DFT results

| crystal | system | functional | remark | result |
|---|---|---|---|---|
| Rh(111) (clean surface) | Nb atom (in Cl4Nb; bonded to 4 Cl, and to 3 Rh of the surface) of reacted NbCl5 (split into Cl4Nb (on Rh) and Cl (on Rh)), coverage 1.01 per nm² | r²SCAN+rVV10 | other products may be lower | shortest Nb–Cl bond length 2.32 Å; longest Nb–Cl bond length 2.48 Å; length of the shortest bond from niobium to surface rhodium 2.30 Å; maximum Nb–Rh bond distance to the substrate 2.96 Å; vertical offset Δz from the highest non-H atom of the pre-adsorption surface 2.2 Å |
| gaseous niobium pentachloride (NbCl5) | Nb atom (bonded to 5 Cl), isolated molecule | r²SCAN+rVV10 | - | shortest Nb–Cl bond length 2.27 Å; longest Nb–Cl bond length 2.32 Å |